Simulation summary

an O vacancy with added H near the interface of amorphous SiO2 on amorphous InGaZnO4, 3.3 Å into the amorphous InGaZnO4 from interface 1; r²SCAN (remark: one site in one model; includes a wider rearrangement of the stack; a lower structure may be missing; the passivant doesn't stay bonded at the defect; its depth differs with its charge; not checked against measurements); Eb(H) referenced to H interstitial 6.0 Å inside a-InGaZnO4, bound > 0, EF = EV of a-InGaZnO4 -0.42 eV; binding energy relative to interstitial H 6.0 Å into amorphous InGaZnO4, bound positive, midgap Fermi level of amorphous InGaZnO4 -0.42 eV; H dissociation energy to interstitial H 6.0 Å into a-InGaZnO4, EF at the CBM of a-InGaZnO4 -0.42 eV